{"compound": "CO2 adsorbed on bare β-Si3N4(0001)", "system": "coverage 0.67 per nm², intact", "method": "r²SCAN+rVV10", "remark": "the surface is metastable, as it has a lower form", "shortest bond length between an O atom of the adsorbate and an Si atom of the surface [Å]": 1.77, "shortest bond length between an C atom of the adsorbate and an N atom of the surface [Å]": 1.33, "largest adsorption-induced change in C-O bond length [Å]": 0.176}